[r2SCAN+rVV10] Mo(110), with half a layer of O in threefold hollows (2×1), surface Mo atom (bonded to O and 10 Mo, and to Cl of the adsorbate; 1.1 Å below the adsorbate-free surface's top heavy atom; one of 2 alike) beside reacted SiH2Cl2 (split into ClH2Si (on O) and Cl (on Mo)), coverage 0.89 per nm² (remark: other products may be lower): bond length d(Mo-O) = 2.07 Å, smallest bonded Mo–Mo distance = 2.61 Å, Mo-Mo bond length (max) = 3.23 Å, Mo(surface)-Cl(adsorbate) bond distance = 2.68 Å